Simulation summary

According to r2SCAN (Freysoldt), threefold-coordinated oxygen vacancy adjacent to Ta and Sc in HfO2 at Δμ(O) = −2 eV has a first-electron trap depth of 1.71 eV, a correlation energy (U) of 0.243 eV and an EB of 0.554 eV.
According to HSE06, sodium orthotantalate (#13) has a calculated smallest direct gap of 6.34 eV.
According to r2SCAN+rVV10, antiperovskite La3InN has a ρ of 6.76 g/cm3, an energy relative to competing phases of -75 meV atom⁻¹, an atomisation energy per atom of 5.09 eV per atom and a D(EF) of 0.44 per eV per atom. In the lab, it shows a density of 6.821 g/cm³ (cubic, calculated from X-ray lattice parameter).
According to r2SCAN, Na2SrO2 (#164) has a G of 44 GPa and a modulus of elasticity of 108 GPa.